First-principles data

compound, symmetry, method, remark, ΔH_f [eV/atom]
lanthanum aluminum germanide (LaAlGe), #109, vdW-DF2, doubtful: it includes the strain energy of another functional's geometry, -0.57